| Compound | Case | Method | EA [eV] |
|---|---|---|---|
| CGT | isolated sheet, lattice fixed to that of CrSiTe3 | LDA | 4.86 |